Calculated properties

Compound; Case; Method; Electron affinity χ [eV]
V2O5 (vanadium(V) oxide); free-standing 2D crystal, εxx = +3%, other strain components zero, x ∥ shortest lattice vector; PBE; 6.7